First-principles data

| Crystal | Space group | Case | Method | Result | measured |
|---|---|---|---|---|---|
| Cs2AgF4 | Cmce | r²SCAN-relaxed geometry | r2SCANh | theoretical electronic band gap 1.89 eV | Cs2AgF4 (phase not stated): optical gap 2.2 eV (charge-transfer absorption, optical absorption) |
| Na3VB6O13 | P2_12_12_1 | - | r2SCAN+D3 | formation energy per atom -2.56 eV per atom | - |